Calculated properties

According to PBE, cubic PbPd₂Gd (space group Fm3̄m, cubic) has a net magnetic moment μ of 0.00 Bohr magnetons per atom.
At the r²SCANh level, hexagonal AcTlSe₂ (space group P6₃/mmc, hexagonal) shows a net magnetic moment μ of 0.00 Bohr magnetons per atom.